Computed values

## the reaction Ru(cymene)(chd)* → Ru(cyclo[CH2CHCHCHCHCH])(cymene)* + H* on Ru(0001) precovered with 3.8 NH per nm², 1.59 nm² cell, chd: 1,3-cyclohexadiene, cymene: p-cymene
rev-vdW-DF2 results
remark: this method missed its lab check on clean surfaces' barriers
energy barrier for the surface reaction from the adsorbed initial state: 0.88 eV

## N/Mo(110) penetration TS, the most weakly bound atom of an adsorbed layer of 10.7 N atoms/nm² (6 per cell), with the others left on the surface, between its most stable site up to 2.15 Å deep and that 2.15 to 4.3 Å deep
rev-vdW-DF2 results
lower of the two N vibrational frequencies perpendicular to the path (host atoms fixed): 618 cm^-1
N vib. freq. (fixed host, higher of 2 modes ⊥ to path): 681 cm^-1

## a-InGaZnO (In:Ga:Zn = 5:1:3), O atom (bonded to 2 In and 2 Zn at 1.93 to 2.26 Å), undefected host, quenched structure no. 4
HSE06 on r2SCAN geometries results
remark: such values missed their lab check; a learned potential made the glass
C_Q(¹⁷O): -1.99 MHz

## dissociation of adsorbed cyclo[CH(SiCl3)CHCHCHCH] into adsorbed Cp and SiCl3 on the Si-terminated C49-TiSi2(021) surface (lattice parameters a < c < b)
rev-vdW-DF2 results
remark: this method missed its lab check; a much lower path may exist; DFT didn't follow the whole path
energy barrier for the surface reaction from the adsorbed initial state: 1.35 eV
apparent activation energy relative to the gas-phase reactant: 0.14 eV

## interstitial H in amorphous In-Ga-Zn oxide (In:Ga:Zn = 1:3:6), 154-atom sample no. 8
r2SCAN + transition-state theory results
remark: a learned potential made the glass; the activation energy is too high, to judge by measurements
activation energy of the defect's diffusivity at charge +1, 100 to 400 °C: 1.20 eV
log D_0 (base 10, D_0 in cm²/s) from the Arrhenius relation D = D_0 exp(-E_a/kT), q = +1, 100 to 400 °C: -1.0

## one Ar atom on free-standing monolayer h-BN with a ten-atom hole (two fused rings) whose 8 rim atoms each carry one H, the relaxed defect's two sides differ, and one is called the upper
r2SCAN+rVV10 results
vibrational zero-point correction to the saddle-point energy for permeation, measured from the free gas: 0.016 eV

## otherwise hydrogen-terminated Si(110) surface, band of the bend of SiH bonded to three Si (4 modes per cell) at the reacting site after the step SiH3CH3(g) → SiH2CH3* + H* (at two bonded surface atoms (bare Si and bare Si)), simulation cell of 1.3 nm²
r2SCAN+rVV10 results
remark: the product may have lower forms
intensity-weighted band center in the harmonic approximation: 639 cm^-1
harmonic freq. (deuterated, H → D): 488 cm^-1

## amorphous In-Zn oxide (In:Zn = 1:3), O atom (bonded to 2 In and 2 Zn; 3.88 Å from the defect) at interstitial H (charge +1; as a hydroxyl; nearest metals Zn at 2.3 Å, Zn at 2.4 Å, Zn at 2.5 Å, Zn at 2.6 Å and Zn at 2.7 Å)
r²SCAN results
remark: not checked against measurements; a learned potential made the glass; without the cell's charged background, about 0.2 eV higher per unit of positive charge; with the core hole its sign may differ
initial-state chemical shift of the O 1s binding energy from its mean in the defect-free film: 0.07 eV
change in the atom's initial-state O 1s binding energy on introducing the defect: 0.16 eV

## the reaction Rh(acac)(CO)2* + H* → Rh(CO)2* + Hacac* on Al/Rh-terminated RhAl(110), Hacac: acetylacetone (enol), acac: acetylacetonate
r2SCAN+rVV10//rev-vdW-DF2 results
remark: the same calculation in rev-vdW-DF2 missed its lab check; the saddle is only one stage's, and another may be higher; DFT didn't follow the whole path
energy barrier measured from the isolated adsorbed reactants: 1.58 eV

## corundum (Al2O3), magnesium-hydrogen pair (Mg_{Al}–H_{i}), charge +1, spin 1/2, about C1 symmetry, nucleus: O with 3 Al at 1.88 to 1.99 Å, with the most spin
r2SCAN on HSE06 geometries results
remark: this charge is never the stable one
eQV_zz/h at the ¹⁷O nucleus: -10.8 MHz
atomic spin population (Voronoi partitioning): 0.694 electrons

## Ge(110) with a monolayer of H (one on each outermost Ge atom), etch step (*Ge)(*GeH)GeF2 + HF(g) + H2O(g) → (*Ge)GeF3 + *GeH2 + H2O(g) (HF breaking the Ge-Ge chain bond, with H2O as the proton's relay; once the site has reacted with 1 HF), in-plane cell area of 1.36 nm²
HSE06-D3(BJ)//r2SCAN+rVV10 results
remark: not checked against measurements
combined adsorption energy E_ads of both molecules in the pre-reaction complex (negative if favourable): -0.88 eV
ΔE_rxn with reactants and products at infinite separation: 0.20 eV
reaction energy before product desorption (relative to isolated reactants): -0.05 eV
desorption energy of the gas-phase product: 0.25 eV

## (100) ScF3 at the fivefold site, reaction Sc(HCOO)* + 2 F* → Sc vacancy + ScF2(HCOO)(g) at a top Sc atom (originally bonded to 5 F), cell area 1.62 nm²
RPBE//r2SCAN+rVV10 results
remark: not checked against measurements; the vacancy's form may be peculiar to r2SCAN+rVV10
energy to desorb the etch product: 4.66 eV

## SnO2 (P42/mnm) with Sb on 3.12% of the Sn sites (8.6×10²⁰ cm⁻³), periodic array of neutral dopants, at the undoped r2SCAN lattice, no spin-orbit coupling
TASK on r2SCAN geometries results
remark: the same calculation in HSE06 missed its lab check
theoretical ΔE_g (undoped host, same electron density, jellium background): -0.013 eV
upward shift of the absorption onset energy (pristine host, same electron density, uniform neutralising background): 1.193 eV
optical effective mass for the same electron doping modelled by a uniform neutralising background instead of dopants: 0.387 m_0
unscreened plasma energy E_p of the undoped host with an equal conduction-electron density on a uniform positive background: 1.75 eV

## Cl atom transfer from adsorbed Al(CH3)2BrCl to the Al-terminated Al3Ti(110) surface, leaving Al(CH3)2Br*
RPBE//rev-vdW-DF2 results
remark: the path may rise further; only an estimate, as no saddle converged; further bonds break past the saddle
energy barrier for the surface reaction from the adsorbed initial state: 0.69 eV

## AlCl3/GaN(10-10), clean surface, not dissociated, surface concentration 1.01E14 cm-2
ωB97M-V//r2SCAN+rVV10 results
remark: not checked against measurements; counts from the monomer, though the vapour can be largely dimers; at best metastable, as a reacted form is lower in r2SCAN+rVV10
binding energy to the surface (negative if bound): -3.59 eV

## (010) 180° domain wall in orthorhombic Pca21 HfO2, with the tetragonal pattern reversed and the polar layers shifted by half a cell, strained across the polar axis by +1.5% along a and 0% along b
r2SCAN+rVV10 results
remark: not checked against measurements
theoretical band gap (of a single domain, on the supercell's k-mesh): 4.98 eV
theoretical band gap (with the walls, on the supercell's k-mesh): 4.26 eV
valence band maximum referenced to the monodomain VBM: 0.49 eV
E_c − E_c(single domain): -0.23 eV

## (110) facet of MgF2, reaction MgH2* → Mg vacancy + MgH2(g) at a top Mg atom (originally bonded to 5 F), cell area 1.58 nm²
rev-vdW-DF2//r2SCAN+rVV10 results
remark: not checked against measurements
energy to desorb the etch product: 3.89 eV

## OH-terminated m-ZrO2(-111) (4.5 bridging OH nm⁻²), C atom (in C6H18N3O3Zr; bonded to 2 H, N and O) of the adsorbed product of the step O-Zr(NMe2)3* + O3 → O-Zr(NMe2)2(NMeCH2-OOOH)* (earlier: Zr(NMe2)4 binds at O-H and loses NMe2 as HNMe2), adsorbed at an areal density of 0.75/nm²
r2SCAN+rVV10 results
remark: the product may have lower forms
shortest C-H bond distance: 1.09 Å
longest C–H bond length: 1.10 Å
length of the C–N bond: 1.43 Å
length of the C–O bond: 1.45 Å
z coordinate relative to the highest non-hydrogen atom of the slab without adsorbate: 1.7 Å

## alpha-quartz SiO2 (P3221, trigonal), boron-nitrogen pair (B_{Si}–N_{O}), q = +1, S = 1/2, approximately C1 symmetry
DD-PBE0 on HSE06 geometries results
N↑ − N↓ summed over all B atoms: -0.01 electrons
N↑ − N↓ summed over all N atoms: 0.70 electrons
N↑ − N↓ summed over all O atoms: 0.30 electrons
N↑ − N↓ summed over all Si atoms: 0.00 electrons

## interstitial nitrogen just below the rhodium (110) surface, areal nitrogen concentration 1.6 nm⁻², lowest-energy configuration with the atom in the first 2.15 Å below the surface
RPBE on rescaled rev-vdW-DF2 geometries results
remark: the same calculation in rev-vdW-DF2 missed its lab check on pure metals
energy change on absorbing one nitrogen atom from NH3 gas, leaving 3/2 H2 in the gas phase (negative if energy is released): 1.86 eV
energy relative to the adsorbed state N*: 0.99 eV

## amorphous In-Zn-O with In:Zn = 5:1, In atom (bonded to 5 O and 1 H; to 5 O without the defect; 2.02 Å from the defect) at interstitial H (charge -1; as H on metal; nearest metals In at 2.0 Å, In at 2.0 Å, In at 2.7 Å, In at 3.1 Å and In at 3.2 Å)
r²SCAN results
remark: such values missed their lab check, which had only other elements; a learned potential made the glass; usually not the lowest form at this charge; includes a lasting rearrangement of the glass
¹¹⁵In NQCC (C_Q): 90 MHz
asymmetry parameter of the nuclear quadrupole interaction: 0.70

## w-AlN:Y with Y at 8.33% of cation sites, (0001)-oriented film at +1% biaxial strain, single Al44Y4N48 special quasirandom structure
LDA results
remark: the same calculation in r2SCAN+rVV10 missed its lab check
optical dielectric constant normal to the c-axis: 4.78
ε_∞ parallel to c: 4.96

## aqueous conversion of [TiO(C2H5NO2)(H2O)4]²⁺ (distorted octahedral, singlet, ligand bound by 1 carboxyl O, protonated at amine N) to [Ti(C2H5NO2)(OH)2(H2O)3]²⁺ (octahedral, singlet, ligand bound by 1 carboxyl O, protonated at amine N), balanced by liquid water; ligand, in any protonation state: glycinate
LC-ωPBE-D3(BJ)/SMD//B3LYP-D4 with no outer waters results
remark: not checked against measurements
standard free energy change ΔG° at 25 °C: -0.9 kJ mol⁻¹

## low-density amorphous InGaZnO4 (5.53 g/cm³), O atom (bonded to 1 In, 1 Ga and 1 Zn; 3.15 Å from the defect) at an O vacancy (charge 0; the missing O was bonded to 1 In, 1 Ga and 2 Zn; nearest metals Ga at 1.6 Å, Zn at 1.8 Å, In at 2.2 Å, Zn at 2.6 Å and Ga at 3.5 Å)
r²SCAN results
remark: such values missed their lab check; a learned potential made the glass
C_Q(¹⁷O): 5.14 MHz
asymmetry parameter of the nuclear quadrupole interaction: 0.50

## gaseous TiCl3(NMe2)⁺, doublet, cation of: trichloro(dimethylamido)titanium
ωB97X-D3(BJ) results
ZPE: 2.321 eV

## Ta (Im-3m, cubic), vacancy-mediated migration of tungsten, substituting for Ta, as a complex with a vacant Ta site
r²SCAN results
remark: this method missed its lab check on differences between solutes
E_a for diffusion, equilibrium c_v: 4.59 eV
diffusion activation energy at constant vacancy concentration: 1.42 eV

## gaseous GeH(GeH3), name: (germyl)hydridogermanium
ωB97M-V//ωB97X-D3(BJ) results
vertical ionization energy: 8.70 eV

## fluorite-type Ga2Pt, geometry optimized at the r²SCAN level
HSE06 results
resistivity–mean free path product, constant-λ approximation: 8.09 ×10⁻¹⁶ Ω m²

## O vacancy near the amorphous-Al2O3/bixbyite-In2O3(001) interface, 5.1 Å into the amorphous Al2O3 from interface 2, total charge +1, reaction: H in the O vacancy → the vacancy + H on a nearby anion
r²SCAN results
remark: one path at one site in one model; an end point may not be fully relaxed; the end is hardly a minimum; the products have a lower arrangement; only H's modes are counted, with one too many at the saddle; not checked against measurements
ZPE correction to E_a,fwd with ordinary hydrogen (protium): 0.046 eV
ΔE_ZPE‡ (forward, D): 0.033 eV
ΔZPE‡_rev (H): -0.031 eV
zero-point energy correction to the reverse barrier for deuterium: -0.022 eV
ΔZPE of reaction for H: 0.077 eV
reaction ZPE change, products minus reactants, with D: 0.055 eV

## an isolated pair of neutral Hg atoms, lowest electronic state found, relative to the separate atoms
scalar-relativistic Hartree-Fock results
remark: not checked against measurements
interaction energy ΔE_int at 1.6 Å: 35.08 eV
interaction energy ΔE_int at 1.8 Å: 16.06 eV
interaction energy ΔE_int at 2 Å: 7.471 eV
interaction energy ΔE_int at 2.2 Å: 3.623 eV
interaction energy ΔE_int at 2.4 Å: 1.860 eV
interaction energy ΔE_int at 2.6 Å: 1.020 eV

## wurtzite GaN with Li on 4.17% of the cation sites and Zr on 8.33% of the cation sites, stress-free, one quasi-random Ga42Zr4Li2N48 cell
PBEsol results
remark: the same calculation in r2SCAN+rVV10 missed its lab check
optical dielectric constant normal to the c-axis: 6.13
ε_∞ parallel to c: 6.34

## O2 + O⁻ channel of DEA to gaseous O3, parent molecule: ozone
CCSD(T)//ωB97X-D3(BJ) results
remark: not checked against measurements
thermodynamic threshold (T = 0 K): -0.70 eV